Crystal  Symmetry  Functional  Colour CIELAB (L*)  Colour CIELAB (a*)  Colour CIELAB (b*)  Colour CIELAB (C*)
Sr2PdCu3Sn4  P-4m2  r2SCAN  79  9  18  20
tetragonal Ti2Rh3Zn intermetallic  P4/mmm, tetragonal  r2SCAN  74  1  -5  5